According to PBEsol + non-self-consistent spin-orbit coupling on rescaled r2SCAN geometries, a self-supporting film (orientation (110), thickness 1.48 nm) of intermetallic OsAl (space group #221) (7-layer slab) has a N(E_F) of 0.796 states/(eV atom).